First-principles data

formula; space group; method; remark; ΔH_f [eV/atom]
tetragonal La-Cu-Ga compound La₄CuGa; P4/mmm; GGA-PBEsol; -; -0.2
rhombohedral lanthanum nickel germanide (La₂Ni₃Ge); R3̄m; rSCAN; doubtful: it includes the strain energy of another functional's geometry; -0.4